Q: What does r2SCAN+rVV10 give for the reaction B-O-H* + ZrCl4 → B-O-ZrCl3* + HCl (next cycle's ligand exchange; following O-H* + BCl3 → O-BCl2* + HCl and then O-BCl2* + H2O → O-BCl(OH)* + HCl and then O-BCl(OH)* + H2O → O-B(OH)2* + HCl; the grafted B is bonded to one O of the surface) on α-cristobalite SiO2(101) with 4.9 single silanols per nm² (1.63 nm² cell)?
A: The H-Cl distance at the transition state (a bond that the reaction forms) is 1.42 Å, the Zr-O distance at the transition state (a bond that the reaction forms) is 2.10 Å, the O-H distance at the transition state (a bond that the reaction breaks) is 1.43 Å, the Zr-Cl distance at the transition state (a bond that the reaction breaks) is 2.73 Å and the lower bound on the transition state's imaginary frequency is 428 cm-1.